Task: estimate the r2SCAN result for monoclinic Ta5Ge in C2/m.
Answer: total magnetic moment per atom 0.00 Bohr magnetons per atom